amorphous In-Zn oxide (In:Zn = 1:2), Zn atom (bonded to 4 O; 2.52 Å from the defect) at interstitial H (charge -1; as a hydroxyl; nearest metals Zn at 2.4 Å, Zn at 2.5 Å, In at 2.6 Å, In at 2.6 Å and In at 2.8 Å) by r2SCAN meta-GGA (remark: such values missed their lab check; a learned potential made the glass; it may ionize in a larger cell; metals trap two of the electrons, and in HSE06 such forms are almost never as stable as charge +1; includes a lasting rearrangement of the glass; the sign means little, as η is near 1) -> electric quadrupole interaction constant C_Q(⁶⁷Zn) 13.0 MHz, quadrupole asymmetry parameter η 0.96
Gd-substituted wurtzite AlN (16.7% cation-site substitution), (0001) film at -3% biaxial strain, one quasi-random Al40Gd8N48 cell by DFT (PBEsol) (remark: not checked against measurements) -> lattice constant a 3.137 angstrom, lattice parameter c 5.225 angstrom
2,2,6,6-tetramethyl-3,5-heptanedione (enol) adsorbed on Ru(0001), with a full layer of H in fcc hollows, coverage 0.63 per nm², intact by r²SCAN+rVV10 -> shortest nonbonded H···Ru distance between adsorbate H and surface Ru 3.04 angstrom
H-passivated 4H-SiC(0001) with one H atom per top-layer Si, reaction Si-H* + RuCp2 → Si-Ru(C5H5)* + CpH (RuCp2 = bis(cyclopentadienyl)ruthenium), 0.98 nm² cell by rev-vdW-DF2//r²SCAN+rVV10 (remark: not checked against measurements; on the hexagonally stacked one of this polytype's two terraces) -> overall reaction energy, separated reactants to separated products 1.54 eV
the gas-phase reaction CoCp2 + Si(OH)(NH2)3 → Co(OSi(NH2)3)Cp + CpH, second reactant: a molecular model of a silanol on nitride; surface modeled: silicon nitride by ωB97M-V//ωB97X-D3(BJ) (remark: not checked against measurements; another of the model's groups binds in the highest saddle, which may lie too low) -> activation enthalpy ΔH‡ at 298 K (quartet pathway, relative to isolated reactants) 43.2 kJ/mol
Pca2₁ Hf₀.₅Zr₀.₅O₂ with 25% Ce on the cation sites, stress-free, one quasi-random Hf12Zr12Ce8O64 cell by HSE06 hybrid DFT (remark: the polar phase is strongly distorted) -> ⟨ε^S⟩, static relative permittivity 29.2, ε_11^S (static, a = long axis) 23.4, static dielectric constant along b at fixed strain 29.1, static dielectric tensor component ε_33 at fixed strain, with 3 along the polar axis c 35.1
[Ba(C₆H₅O₇)(H₂O)₅]− in water, distorted dodecahedral, singlet, ligand bound by 1 alcohol OH and 2 carboxyl O, protonated at coordinated alcohol O; ligand, in any protonation state: citrate by B3LYP-D4/C-PCM with no outer waters -> length of the O–H bond to the most positive H atom 0.970 angstrom, vibrational zero-point energy 612.4 kJ/mol, coordination number of barium 8
AlN, S hopping between interstitial positions, path: the lowest for long-range travel within one plane, charge -2 by r2SCAN meta-GGA (remark: depends on the cell's size; a rival form or path lies close; not checked against measurements) -> ΔP_min, lowest principal value of the transition-state elastic dipole tensor less the orientational average of the ground-state one (P > 0 for expansion) -3.3 eV, middle principal value of the elastic dipole difference between the transition state and the orientational average of the ground state, positive for expansion 2.4 eV, largest eigenvalue of ΔP_ij = P_ij(saddle) − ⟨P_ij(ground state)⟩ averaged over orientations (positive for lattice expansion) 22.3 eV
amorphous 3:1:2 indium-gallium-zinc oxide, In atom (bonded to 5 O; 2.83 Å from the defect) at interstitial H (charge -1; as a hydroxyl; nearest metals In at 2.7 Å, In at 2.8 Å, In at 2.8 Å, Ga at 2.9 Å and Zn at 3.3 Å) by LAK on r²SCAN geometries (remark: such values missed their lab check, which had only other elements; a learned potential made the glass; it may ionize in a larger cell; metals trap two of the electrons, and in HSE06 such forms are almost never as stable as charge +1) -> ¹¹⁵In C_Q -271 MHz
HfAl₃ (I4/mmm), O on the Al site, the 2b Al site, D022 structure by r²SCAN + defect scattering theory (remark: not checked against measurements) -> direction-averaged residual resistivity per atomic percent in the dilute limit 46.6 μΩ cm per at.%, residual resistivity increase per at.% of defects along [100], dilute limit 43.8 μΩ cm per at.%, c-axis residual resistivity per atomic percent in the dilute limit 52.0 μΩ cm per at.%
TiO(C₂H₂O₃)(OH)₂²⁻ (aq), distorted trigonal bipyramidal, singlet, ligand bound by 1 alcohol O and 1 carboxyl O; ligand, in any protonation state: glycolate by ωB97M-V/SMD//B3LYP-D4 with no outer waters -> HOMO energy -9.279 eV, LUMO energy (may be a diffuse state) 0.931 eV, continuum solvation energy -855.9 kJ/mol, electric dipole moment with respect to the center of mass 3.33 D
amorphous SiO₂ functionalized with Si-CH₃ at 4.1 groups per nm², etch step (*O)3Si(CH3) + HF(g) + H2O(g) → (*O)2SiF(CH3) + *OH + H2O(g) (HF breaking the Si-O back bond, with H2O as the proton's relay), at the Si that starts bonded to O at 1.61, O at 1.64, O at 1.66 and C at 1.84 Å, whose 1.66 Å bond breaks, 1.45 nm² cell by r²SCAN+rVV10 (remark: may include the release of crowding strain; one patch of a glass that a learned potential made; one site of one small amorphous model) -> zero-point energy correction to the reaction energy from separated reactants to separated products 0.07 eV
amorphous In-Ga-Zn oxide (In:Ga:Zn = 1:3:6), O atom (bonded to 2 Ga and 2 Zn at 1.85 to 2.13 Å), defect-free, quenched sample 1 by LAK on r²SCAN geometries (remark: such values missed their lab check; a learned potential made the glass) -> NQCC C_Q for ¹⁷O -3.42 MHz
HI adsorbed on H-terminated Si(111), with one H on each top Si atom, coverage 0.87 per nm², intact by r²SCAN+rVV10 -> Bader charge on the adsorbate (net, positive for electron loss) -0.01 e, adsorption-induced change in vacuum level, ΔE_vac 0.15 eV
N occupying the oxygen site in a-InGaZnO₄ cooled from the melt at 270 K/ps, at an O site originally bonded to Zn at 1.93 Å, In at 2.06 Å, In at 2.13 Å, Fermi level at the conduction band minimum, against ½N2 and ½O2 by HISS (remark: a learned potential made the glass; not checked against measurements, and a related check on crystals missed; a single hole may be bound too weakly; one site in one model) -> charged-state formation energy (q = 0) 4.72 eV
the aqueous equilibrium [WO4]²⁻ + C2H4O2 + H2O ⇌ [WO2(C2H3O2)(OH)3]²⁻, ligand, in any protonation state: acetate by PBE0-D3(BJ)/SMD//B3LYP-D4 with no outer waters (remark: not checked against measurements, and ωB97M-V/SMD's mean absolute error on binding constants is 8.1 log units) -> log K at 25 °C -4.1
gaseous GaH2(NH2), name: amidodihydridogallium by B2GP-PLYP-D3(BJ)//ωB97X-D3(BJ) (remark: not checked against measurements; the ion is at best metastable) -> AEA -0.22 eV, first VDE of the corresponding monoanion 0.53 eV
amorphous 4:1:1 indium-gallium-zinc oxide, O atom (bonded to 4 In; 3.32 Å from the defect) at interstitial H (charge +1; as a hydroxyl; nearest metals Ga at 2.4 Å, In at 2.6 Å, In at 2.6 Å, In at 2.9 Å and Ga at 3.2 Å) by HSE06 on r²SCAN geometries (remark: such values missed their lab check; a learned potential made the glass) -> NQCC C_Q for ¹⁷O -2.47 MHz
tetragonal ZrO₂:Si,Sn (P42/nmc, 6.25% Si and 6.25% Sn relative to all cations), stress-free, one quasi-random Zr28Si2Sn2O64 cell by HSE06 hybrid DFT (remark: not checked against measurements; the tetragonal cell is distorted, and is tetragonal only on average; the cell is held, and may deform if free) -> average ion-clamped dielectric constant ε_∞ 4.57
ordered Hf₀.₅Zr₀.₅O₂ (P2₁), Cr on the Hf site, an ordered alloy by HSE06 hybrid DFT (remark: less sure for a partly filled d or f shell; the host's gap may be too narrow; this method missed its lab check) -> trap level E_t − E_v (1-/2-) 4.23 eV, trap depth E_c − E_t (1-/2-) 1.51 eV
L12 AlZr₃ by optB88-vdW//rev-vdW-DF2 -> harmonic formation enthalpy at 298 K -0.310 eV per atom
C11b MoSi2(110) / about 10 Å of melt-quenched TaN / C11b MoSi2(110) junction, the lowest in energy of 3 small samples, listed from the bottom up, close-packed rows parallel by LAK + Landauer transport (remark: the same calculation in r2SCAN missed its lab check on sharp joins of pure metals; a learned potential made the glass; sensitive to the cell, as the crystal has few channels) -> resistance–area product (RA) 19.1 fΩ m², average reflection probability R 66.7 %, areal Landauer conductance 0.03495 ×10¹⁵ S/m²
δ-Ni₂Si(100) slab (cell axes b < a < c) with Ni termination and a SiF adsorbate layer, 1.05 nm² cell by r²SCAN+rVV10//rev-vdW-DF2 (remark: not checked against measurements; the surface itself rearranges; at best metastable in rev-vdW-DF2) -> ΔE_f per adsorbate at θ = 15.3 nm⁻² (ref. HF(g), SiH₄(g), H₂(g)) -1.40 eV
isolated neutral Zn–Cd diatomic system, lowest electronic state found, positive if the Cd end is positive by scalar-relativistic r²SCAN -> μ(R = 2.4 Å) -0.04 D, μ(R = 2.6 Å) -0.03 D, μ(R = 2.8 Å) -0.02 D, μ(R = 3 Å) -0.02 D